First-principles data

Q: What does r²SCAN+rVV10 give for the reaction CoCp(CO)2 → Co(C5H5)(CO)* + CO (CoCp(CO)2 = dicarbonyl(cyclopentadienyl)cobalt) on amorphous Al2O3 with 7.2 OH per nm² (1.11 nm² cell) (remark: not checked against measurements; one patch of a glass that a learned potential made; the slab has a lower form)?
A: The energy of the adsorbed products relative to the separated reactants is 0.49 eV, the overall energy change of reaction from isolated reactants to isolated products is 0.74 eV and the byproduct desorption energy, E_des is 0.25 eV.

Task: estimate the PBE0-D3(BJ)/SMD//B3LYP-D4 with no outer waters result for the reaction [In(NO3)2(H2O)4]⁺ + NO3⁻ ⇌ [In(NO3)3(H2O)3] + H2O in water (ligand, in any protonation state: nitrate) (remark: the same calculation in ωB97M-V/SMD missed its lab check; the method's mean absolute error on like measurements is 8.8 log units).
Answer: binding constant expressed as log10 K at 25 °C 2.3

Task: estimate the r²SCAN+rVV10 result for tetragonal (P42/nmc) Hf0.5Zr0.5O2 with Y on 12.5% of the cation sites and W on 6.25% of the cation sites (stress-free, one quasi-random Hf13Zr13Y4W2O64 cell) (remark: the tetragonal cell is distorted, and is tetragonal only on average).
Answer: unit-cell volume per cation site 34.26 Å^3

Q: What does transition-state theory on PBEsol give for a lone Pd adatom at an A-type step edge on the Pd(111) surface (remark: the same calculation in r2SCAN+rVV10 missed its lab check on barriers)?
A: The ledge-diffusion hop rate per path along the step bottom at 25 °C is 5700 s⁻¹, the ledge-diffusion hop rate per path along the step bottom at 100 °C is 330000 s⁻¹, the ledge-diffusion hop rate per path along the step bottom at 250 °C is 3.4e+07 s⁻¹ and the ledge-diffusion hop rate per path along the step bottom at 400 °C is 4.5e+08 s⁻¹.

Task: estimate the DFT (r2SCAN) result for an O atom (bonded to 1 In and 2 Ga; 3.47 Å from the defect) at interstitial H (charge -1; as H on metal; nearest metals Ga at 1.7 Å, Ga at 1.8 Å, Ga at 2.3 Å, Ga at 2.8 Å and In at 3.3 Å) in amorphous indium-gallium oxide (1:5 In:Ga) (remark: not checked against measurements; a learned potential made the glass; usually not the lowest form at this charge; without the cell's charged background, about 0.2 eV higher per unit of positive charge; with the core hole its sign may differ).
Answer: O 1s binding energy shift without final-state effects, relative to the O average in the defect-free film -0.68 eV and initial-state ΔBE(O 1s) vs. the same atom without the defect 0.04 eV

Task: estimate the r²SCAN-D4//ωB97X-D3(BJ) result for the bimolecular gas-phase exchange CuCl + BH3 → CuH + BH2Cl (remark: not checked against measurements).
Answer: heat of reaction ΔH at 298 K 8.2 kJ/mol

Task: estimate the HSE06 on r²SCAN geometries result for a Ga atom (neighbours O at 1.86, 1.91, 1.93, 1.99 and 2.18 Å; nearest metal Ga at 3.01 Å; 4.44 Å from the defect) at an O vacancy (charge +1; the missing O was bonded to 3 Ga; nearest metals Ga at 1.7 Å, Ga at 1.9 Å, Ga at 2.1 Å, Ga at 2.8 Å and Zn at 3.1 Å) in amorphous gallium-zinc oxide (5:1 Ga:Zn) (remark: not checked against measurements; a learned potential made the glass; this method's Ga and In couplings were 30 to 70% too small in two measured radicals; the isotropic part lacks core polarization; this form is never the stable one in HSE06).
Answer: A_iso(⁶⁹Ga) 71.6 MHz, ⁶⁹Ga hyperfine tensor principal component with the smallest absolute value 69.3 MHz, principal ⁶⁹Ga HFCC (middle in magnitude) 69.6 MHz and gallium-69 principal hyperfine parameter A of largest magnitude 76.0 MHz

Q: What does PBEsol on r²SCAN geometries give for substitutional Na on the Ti site in amorphous TiSi (average over sites) (remark: not checked against measurements; a learned potential made the glass; only 1 site gave a value; sites were chosen for an easy hop of the host's atom)?
A: The vacancy-hop activation energy relative to Ti self-diffusion (migration barrier difference minus binding energy) is -0.91 eV.

Task: estimate the a collision-limit estimate on r²SCAN-D4//PBE0-D3(BJ) result for the gas-phase reaction TeMe(OMe) → TeMe + OMe (remark: not checked against measurements; spin-orbit coupling is treated only roughly).
Answer: upper-bound log10 k(p→∞) at 200 °C, with k in s⁻¹ -3.3, upper-bound log10 k(p→∞) at 300 °C, with k in s⁻¹ 0.3 and upper-bound log10 k(p→∞) at 400 °C, with k in s⁻¹ 2.9

Task: estimate the HISS result for a Ga dangling bond (backed by three N) near the interface of SiO2 on the polar faces of GaN (0.6 Å into the GaN from interface 1, the Ga face, (0001), of GaN against SiO2) (remark: one site in one model; one charge is only metastable; the same calculation in HSE06 failed its lab check on Si and SiC).
Answer: thermodynamic charge transition level ε(0/-1) referenced to the GaN valence band maximum 4.19 eV

Task: estimate the hybrid DFT (HSE06) result for O-site N in amorphous In-Zn mixed oxide ([In]:[Zn] = 1:1) (at the oxygen site with four indium nearest neighbours at 2.10, 2.14, 2.17 and 2.18 Å prior to defect formation) (remark: a learned potential made the glass; not checked against measurements, and a related check on crystals missed; one site in one model).
Answer: E(+/−) - E_VBM 1.54 eV

Q: What does DFT (r2SCAN) give for La-substituted m-phase Hf0.5Zr0.5O2 (P21/c) with a La cation fraction of 12.5% and a compensating O-vacancy fraction of 3.12% (epitaxially strained to the (001) plane of the polar phase at +2% biaxial strain, in its own lowest-energy orientation, single Hf14Zr14La4O62 SQS) (remark: not checked against measurements)?
A: The shortest pseudocubic lattice parameter is 5.216 Å, the second-longest pseudocubic lattice parameter is 5.228 Å and the length of the longest pseudocubic cell edge is 5.414 Å.

Q: What does PBEsol on r²SCAN geometries give for Ru_i in amorphous TiO2 (average of the lowest-energy sites of the cells) (remark: not checked against measurements; a learned potential made the glass)?
A: The E(4+/3+) - E_VBM is 1.37 eV and the E(3+/2+) - E_VBM is 1.57 eV.

Q: What does DFT (r2SCAN) give for an In atom (bonded to 6 O; 3.83 Å from the defect) at interstitial H (charge -1; as H on metal; nearest metals In at 1.8 Å, Ga at 1.9 Å, Ga at 2.5 Å, Ga at 2.8 Å and In at 3.8 Å) in amorphous InGaZnO4 (cooled at 3 K/ps) (remark: such values missed their lab check, which had only other elements; a learned potential made the glass; usually not the lowest form at this charge; includes a lasting rearrangement of the glass)?
A: The ¹¹⁵In quadrupolar coupling constant C_Q is 194 MHz and the quadrupolar asymmetry is 0.36.

Task: estimate the RPBE//rev-vdW-DF2 result for the O-transfer step from adsorbed COOH to the Ir(211) surface, COOH* → COH* + O*.
Answer: energy barrier for the surface reaction from the adsorbed initial state 1.91 eV

Task: estimate the r²SCAN on r²SCAN+rVV10 geometries result for one HCl molecule in borophosphosilicate glass with three B and two P to 14 Si (modelled as Si28B6P4O75) (at one cell's bottleneck, in a ring of 5 Si, 1 B, 1 P and 7 O atoms, centred 2.17 Å from the nearest atom of the undisturbed glass, closest contact H to O 1.82 Å) (remark: not checked against measurements; the glass is a bond-switching model; for the intact gas, which may also react with the glass).
Answer: overall permeation barrier along the optimal minimum-energy path (MEP) through the glass, referenced to the isolated gas species 1.23 eV and migration barrier from the lowest-energy site to the highest saddle point on the most favorable path through the glass 1.50 eV

Task: estimate the r²SCAN+rVV10 result for pseudomorphic zinc on a bare ZrN (100) surface (remark: this method missed its lab check on wetting).
Answer: energy per atom to add ML 1, referenced to strain-free bulk metal (negative if wetting) 0.44 eV, layer 2 addition energy per atom, relative to the equilibrium bulk metal 0.07 eV, layer 3 addition energy per atom, relative to the equilibrium bulk metal 0.18 eV, areal energy cost of depositing the first monolayer from the bulk metal (negative if favorable) 0.67 J m⁻² and first-layer binding energy per atom with respect to isolated gas-phase atoms (positive if bound) 1.25 eV

Q: What does ωB97M-V without VV10//ωB97X-D3(BJ) give for gaseous VO (name: vanadium monoxide) (remark: not checked against measurements)?
A: The mean electronic polarisability at zero frequency is 13.0 Å^3.

Task: estimate the scalar-relativistic r²SCAN result for a two-atom system of uncharged Nb and Ta in free space (lowest electronic state found, classical scattering, repulsive part of the potential, vs. center-of-mass energy) (remark: not checked against measurements).
Answer: transport cross section at 100 eV 4.66 Å², transport cross section at 300 eV 3.16 Å², transport cross section at 1000 eV 1.87 Å² and transport cross section at 3000 eV 1.05 Å²

Task: estimate the hybrid DFT (HSE06) result for a gold interstitial in monoclinic HfO2 (#14) (charge-state-specific ground-state geometry) (remark: a doubtful state; not checked against measurements).
Answer: ΔE^f (q = -1, E_F = E_v, hydrostatic, ΔV/V_0 = -1.5%) 254 meV, ΔE^f (q = -1, E_F = E_v, hydrostatic, ΔV/V_0 = +1.5%) -224 meV, E_form(ε_biax = -2%) − E_form(ε_biax = 0), (001) plane, q = -1, E_F = E_V 488 meV, E_form(ε_biax = +2%) − E_form(ε_biax = 0), (001) plane, q = -1, E_F = E_V -383 meV, change in defect formation energy at -1% strain under uniaxial stress along [100], charge state -1, Fermi level at the VBM 75 meV and change in defect formation energy at +1% strain under uniaxial stress along [100], charge state -1, Fermi level at the VBM -70 meV

Task: estimate the DFT (r2SCAN) result for a Ga atom (bonded to 4 O; 3.74 Å from the defect) at an O vacancy (charge 0; the missing O was bonded to 3 Ga; nearest metals Ga at 1.3 Å, Ga at 1.7 Å, Ga at 2.4 Å, Ga at 3.3 Å and Ga at 3.7 Å) in glassy Ga2O3 (remark: not checked against measurements; a learned potential made the glass; with the core hole its sign may differ).
Answer: Ga 1s binding energy shift without final-state effects, relative to the Ga average in the defect-free film -0.42 eV and initial-state ΔBE(Ga 1s) vs. the same atom without the defect 0.26 eV

Task: estimate the scalar-relativistic Hartree-Fock result for a two-atom system of uncharged He and Al in free space (lowest state identified, spin-unrestricted SCF) (remark: unlike r2SCAN's).
Answer: net unpaired electron count at an internuclear distance of 0.45 Å 3

Q: What does LAK on r²SCAN geometries give for a Zn atom (bonded to 4 O at 1.96 to 2.04 Å) in amorphous mixed oxide of indium, gallium and zinc in the atomic proportions 2:1:2 (quenched structure 3, no defects) (remark: such values missed their lab check; a learned potential made the glass)?
A: The ⁶⁷Zn quadrupole coupling constant (C_Q) is 11.0 MHz.

Task: estimate the ωB97M-V/C-PCM//B3LYP-D4 result for the aqueous cleavage of the Si-C bond of Si(OH)3-CH3 (a cluster model of a low-k organosilicate) by water (3 further explicit waters, in pure water, associative path) (remark: this method missed its lab check; in ωB97M-V/SMD it lies below a neighboring minimum, so is no barrier from that side).
Answer: relative Gibbs free energy of TS1 (Si-O bond forming and 2 H transfers, 25 °C, separated reactants set to zero) 118.3 kJ/mol